{"formula": "MnFe3Al4", "sg": "P4/mmm", "xc": "r²SCAN", "log moment slope with log volume": 0.93, "hydrostatic bulk modulus [GPa]": 129}
{"formula": "cubic Co4La3Si4", "sg": "I-43m", "xc": "r²SCAN", "log moment slope with log volume": 2.79, "hydrostatic bulk modulus [GPa]": 104}